When the reaction Si-O + HBr → Si-Br + H-O of one molecule with one Si-O bond in La₂Si₂O₇ with an amorphous structure (local geometry of one site selected for a low transition state: Si–O 1.66 Å, Si–O–Si 123°, 4 O nearest neighbours at the attacked Si, 2 Si at the leaving O) is calculated with PBE0-D3(BJ) on r²SCAN+rVV10 geometries (remark: barely checked against measurements; a learned potential made the glass; other bonds change too; probably about 0.2 eV too low, to judge by coupled cluster on molecules; the search is unsure in glasses with a metal; the highest of 2 saddles), the ETS (vs. free gas + empty glass) is 1.15 eV.
We ran rev-vdW-DF2 on r²SCAN+rVV10 geometries on the reaction Mg-O + NH3 → Mg-NH2 + H-O of one molecule with one Mg-O bond in MgSiO₃ with an amorphous structure (for cleavage of one typical Mg–O bond of length 2.19 Å, Mg center bound to 6 O, departing O bound to 1 Si and 3 Mg, angles at O of 90°, 90° and 99° to the bond) (remark: barely checked against measurements; a learned potential made the glass; other bonds change too; probably about 0.2 eV too low, to judge by coupled cluster on molecules; the search is unsure in glasses with a metal; leaves out any barrier to the bond's final parting; a higher saddle may lie on the way) and found that its ETS (vs. free gas + empty glass) is 2.01 eV.
When the reaction Si-O + HCl → Si-Cl + H-O of one molecule with one Si-O bond in normal-density amorphous SiO₂ generated by bond switching (lowest value found among bonds of this type) is calculated with PBE0-D3(BJ) on r²SCAN+rVV10 geometries (remark: barely checked against measurements; the glass is a bond-switching model; probably about 0.2 eV too low, to judge by coupled cluster on molecules; the attacked bond doesn't fully break), the ETS (vs. free gas + empty glass) is 0.54 eV.
We ran rev-vdW-DF2 on r²SCAN+rVV10 geometries on the reaction Si-Si + HCl → Si-Cl + H-Si of one molecule with one Si-Si bond in SiOₓ (amorphous, x = 1.5, cell formula Si₄₄O₆₆) (attack on Si bonded to 1 O and 3 Si at one representative 2.31 Å bond, displacing Si bonded to 3 O and 1 Si at 105°, 111° and 116° to the breaking bond) (remark: barely checked against measurements; the glass is a bond-switching model; other bonds change too; probably about 0.2 eV too low, to judge by coupled cluster on molecules) and found that its ETS (vs. free gas + empty glass) is 1.49 eV and its barrier height from the molecule's lowest-energy configuration adjacent to the bond is 1.74 eV.
We ran PBE0-D3(BJ) on r²SCAN+rVV10 geometries on the reaction Si-O + H2 → Si-H + H-O of one molecule with one Si-O bond in SiOₓ (amorphous, x = 1.75, cell formula Si₄₀O₇₀) (attack on Si bonded to 3 O and 1 Si, at one 1.65 Å bond chosen for a low-energy TS, the leaving O linking 2 Si at 135°) (remark: barely checked against measurements; the glass is a bond-switching model; probably about 0.2 eV too low, to judge by coupled cluster on molecules) and found that its ETS (vs. free gas + empty glass) is 1.86 eV and its barrier height from the molecule's lowest-energy configuration adjacent to the bond is 1.99 eV.
We ran rev-vdW-DF2 on r²SCAN+rVV10 geometries on the reaction S-S + HBr → S-Br + H-S of one molecule with one S-S bond in GeS₂ with an amorphous structure (representative site, S–S bond 2.06 Å, attacked S bound to 1 S and 1 Ge, leaving S bound to 1 S and 1 Ge at 94° to the bond) (remark: barely checked against measurements; a learned potential made the glass; probably about 0.2 eV too low, to judge by coupled cluster on molecules) and found that its ETS (vs. free gas + empty glass) is 0.99 eV and its barrier height from the molecule's lowest-energy configuration adjacent to the bond is 1.40 eV.
When the reaction Mg-O + NH3 → Mg-NH2 + H-O of one molecule with one Mg-O bond in amorphous CaMgSi2O6 (at one 1.97 Å bond picked for a low product, with the attacked Mg bonded to 4 O, and the leaving O to 1 Si and 2 Mg at angles of 112° and 125° to the bond) is calculated with rev-vdW-DF2 on r²SCAN+rVV10 geometries (remark: barely checked against measurements; a learned potential made the glass; other bonds change too; probably about 0.2 eV too low, to judge by coupled cluster on molecules; the search is unsure in glasses with a metal; the attacked bond doesn't fully break), the ETS (vs. free gas + empty glass) is 1.19 eV.
When the reaction Si-O + H2 → Si-H + H-O of one molecule with one Si-O bond in Si₄O₅N₂ with an amorphous structure (lowest value found among bonds of this type) is calculated with PBE0-D3(BJ) on r²SCAN+rVV10 geometries (remark: barely checked against measurements; a learned potential made the glass; probably about 0.2 eV too low, to judge by coupled cluster on molecules), the ETS (vs. free gas + empty glass) is 1.28 eV.
When the etch step (*N)2SiF2 + HF(g) + HF(g) → (*N)SiF3 + *NH + HF(g) (HF breaking the Si-N back bond, with a second HF as the proton's relay; once the site has reacted with 1 HF) on a-Si₃N₄ surface at coverages of 4.3 nm⁻² for NH₂ and 4.3 nm⁻² for NH (fourfold-coordinated Si, initially 1.59/1.61 Å from its F neighbors and 1.73/1.75 Å from its N neighbors, 1.73 Å bond dissociates, 1.16 nm² simulation cell) is calculated with HSE06-D3(BJ)//r²SCAN+rVV10 with a ωB97M-V cluster correction (remark: r2SCAN+rVV10 missed its lab check on barriers; a higher saddle may lie on the way; its edge-sharing tetrahedra may be unusually reactive; one patch of a glass that a learned potential made; one site of one small amorphous model; the surface is metastable, as it has a lower form), the relative TS energy (separated reactants = 0) is 0.08 eV and the backward barrier from the surface-bound products is 0.98 eV.
When the reaction B-C + HBr → B-Br + H-C of one molecule with one B-C bond in amorphous SiBCN with 8 at.% H (Si₂₈B₂₄N₅₄C₈H₁₀ model) (one typical scissile bond (1.57 Å), attack at B bearing 2 N and 1 C, leaving-group C attached to 2 B and 2 Si at 108°, 113° and 114° to the scissile bond) is calculated with PBE0-D3(BJ) on r²SCAN+rVV10 geometries (remark: barely checked against measurements; the glass is a bond-switching model; other bonds change too; this glass's gap and easiest reactions may be those of defects; probably about 0.2 eV too low, to judge by coupled cluster on molecules), the ETS (vs. free gas + empty glass) is 3.27 eV and the barrier height from the molecule's lowest-energy configuration adjacent to the bond is 1.47 eV.
We ran r²SCAN+rVV10 on the reaction Si-N + HBr → Si-Br + H-N of one molecule with one Si-N bond in Hf₂Si₂O₅N₂ with an amorphous structure (for one 1.78 Å bond between the attacked Si (bound to 2 O, 2 N) and the leaving N (bound to 1 Si, 3 Hf, at 98°, 112° and 136° to the bond), selected for a low-energy transition state) (remark: barely checked against measurements; a learned potential made the glass; other bonds change too; probably about 0.2 eV too low, to judge by coupled cluster on molecules; the search is unsure in glasses with a metal; the highest of 2 saddles; a higher saddle may lie on the way) and found that its ETS (vs. free gas + empty glass) is 1.96 eV.
We ran r²SCAN+rVV10 on the reaction As-As + HCl → As-Cl + H-As of one molecule with one As-As bond in As₂Se₃ with an amorphous structure (averaged over 3 representative bonds) (remark: barely checked against measurements; a learned potential made the glass; probably about 0.2 eV too low, to judge by coupled cluster on molecules; many such bonds gave no path; at some sites the attacked bond doesn't fully break) and found that its ETS (vs. free gas + empty glass) is 1.23 eV and its barrier height from the molecule's lowest-energy configuration adjacent to the bond is 1.32 eV.